- CoCuAl2, (110) film, about 10 Å thick, with In for the outermost Al: DFT-PBEsol density of electronic states g(E) within roughly 0.2 eV on either side of the Fermi level 0.532 states/eV per atom
- Sn4As3 (R-3m), (10-11) surface, 7.0 Å film: DFT-PBEsol density of electronic states g(E) within roughly 0.2 eV on either side of the Fermi level 0.305 states/eV per atom